Simulation summary

compound, space group, theory, remark, surface energy [J/m²]
(21-30)-oriented AgCs3O surface, P6_3/mmc, DFT (r2SCAN), perhaps lowered by a distortion, 0.12